First-principles data

Compound	Symmetry	Case	Theory	Atomic volume [A^3/atom]
AgLaZnCa	P4mm, tetragonal	-	r2SCAN+SOC	26
AgTiB	Cmcm, orthorhombic	(100)-plane biaxial strain: -2.4%	DFT-r2SCAN	12